In1 P3 in R-3m; GGA-PBEsol (remark: doubtful); intrinsic resistivity at 300 K: 66.4 micro-ohm cm
Ti in Fm-3m, +1.6% biaxial strain in the (111) plane; GGA-PBEsol; intrinsic resistivity at 300 K: 38.2 micro-ohm cm [experimental value: unstrained Ti (P63/mmc): resistivity 43 μΩ cm (295 K, bulk pure metal)]
Nb1 Ru1 Ta1 W1 in F-43m; GGA-PBEsol; intrinsic resistivity at 300 K: 22.9 micro-ohm cm
L10 NiCu; r²SCAN; intrinsic resistivity at 300 K: 3.9 micro-ohm cm
rock-salt LaS in Fm-3m; r²SCAN; intrinsic resistivity at 300 K: 18.2 micro-ohm cm [experimental value: resistivity 25 μΩ cm (cubic)]
C1 Hf1 N2 Zr2 in P3m1; GGA-PBEsol; intrinsic resistivity at 300 K: 13.7 micro-ohm cm
Cu2 In1 Sb1 in P-6m2; r²SCAN; intrinsic resistivity at 300 K: 7.9 micro-ohm cm
Pt3 Zn1 in Pm-3m, cell parameters taken from Pt3Sn; GGA-PBEsol; intrinsic resistivity at 300 K: 24.3 micro-ohm cm
Ag2 Ir1 Rh1 in P3m1; GGA-PBEsol; intrinsic resistivity at 300 K: 12.6 micro-ohm cm
C1 N1 Nb1 V1 in P3m1; GGA-PBEsol; intrinsic resistivity at 300 K: 22.4 micro-ohm cm
Cu1 Ir1 in P-6m2; GGA-PBEsol; intrinsic resistivity at 300 K: 20.0 micro-ohm cm
Al2 Si2 Y1 in P-3m1; GGA-PBEsol; intrinsic resistivity at 300 K: 14.4 micro-ohm cm
Hf1 Si1 W1 in P3m1; GGA-PBEsol (remark: doubtful); intrinsic resistivity at 300 K: 68.3 micro-ohm cm
antiperovskite Ti3InC, cell parameters taken from Ti3AlC; GGA-PBEsol; intrinsic resistivity at 300 K: 37.7 micro-ohm cm
rock-salt HfC; GGA-PBEsol; intrinsic resistivity at 300 K: 13.5 micro-ohm cm [experimental value: resistivity 37 μΩ cm (298 K)]
Mo1 N2 Zr1 in P-6m2; r²SCAN; intrinsic resistivity at 300 K: 73.8 micro-ohm cm